First-principles data

strontium fluorotitanate in #225
functional: HISS
remark: doubtful
hole mass (harmonic mean over directions): 6.178 m_e

In₂AlGaSSe₃ in #6
functional: LDA
hole mass (harmonic mean over directions): 0.275 m_e

KLiCu₂Cl₄ in #23
functional: LDA
hole mass (harmonic mean over directions): 0.926 m_e
shear modulus (Hill average): 7.57 GPa
Young's modulus (Hill average): 20.18 GPa
Poisson's ratio (Hill average): 0.333
longitudinal speed of sound in a polycrystal: 3.110 km/s

Ir₂As₂TeSe in #4
functional: HLE16
hole mass (harmonic mean over directions): 0.383 m_e
median energy of the optical transitions: 2.825 eV